Computed values

Task: estimate the r²SCAN result for BeCd4S5 (space group I-4).
Answer: lattice thermal conductivity in its best direction at 300 K by the Boltzmann equation in r2SCAN 6.31 W/(m K)

Task: estimate the r2SCAN+rVV10 result for NbCoO4 (space group C2/m).
Answer: lattice thermal conductivity in its best direction at 300 K by the Boltzmann equation in r2SCAN 31.90 W/(m K) and rise in the lattice thermal conductivity in r2SCAN with dispersion forces at 300 K with one isotope of each element 0.11 %